HSE06 on r²SCAN geometries gives a Zn atom (bonded to 4 O; 3.47 Å from the defect) at interstitial H (charge +1; as a hydroxyl; nearest metals In at 2.5 Å, In at 2.7 Å, In at 2.7 Å, Zn at 2.7 Å and Ga at 2.7 Å) in amorphous InGaZnO₄ generated with a cooling rate of 3 K/ps (remark: such values missed their lab check; a learned potential made the glass) a nuclear quadrupole coupling constant C_Q of ⁶⁷Zn of 25.7 MHz. r2SCAN predicts that a Zn atom (bonded to 5 O; 3.36 Å from the defect) at an O vacancy holding one H (charge +1; as H on metal; the missing O was bonded to 1 In, 2 Ga and 1 Zn; nearest metals Ga at 1.8 Å, Zn at 1.9 Å, In at 2.6 Å, Ga at 2.9 Å and Ga at 3.3 Å) in amorphous oxide with a metal composition of In:Ga:Zn = 1:3:6 (remark: such values missed their lab check; a learned potential made the glass; includes a lasting rearrangement of the glass) has a nuclear quadrupole coupling constant C_Q of ⁶⁷Zn of 13.7 MHz and an asymmetry parameter of the nuclear quadrupole interaction of 0.78. r²SCAN with semicore states predicts that a Zn atom (bonded to 4 O at 1.90 to 2.03 Å) in amorphous In-Ga-Zn oxide (In:Ga:Zn = 1:1:2) (defect-free, quenched sample 4) (remark: such values missed their lab check; a learned potential made the glass; the sign means little, as η is near 1) has a nuclear quadrupole coupling constant C_Q of ⁶⁷Zn of -18.3 MHz. LAK on r²SCAN geometries gives a Zn atom (bonded to 4 O; 3.99 Å from the defect) at an O vacancy (charge +2; the missing O was bonded to 1 In and 3 Zn; nearest metals Zn at 2.0 Å, Zn at 2.3 Å, In at 2.6 Å, Zn at 2.7 Å and Zn at 3.3 Å) in amorphous In-Zn oxide (In:Zn = 1:3) (remark: such values missed their lab check; a learned potential made the glass) a nuclear quadrupole coupling constant C_Q of ⁶⁷Zn of 21.3 MHz.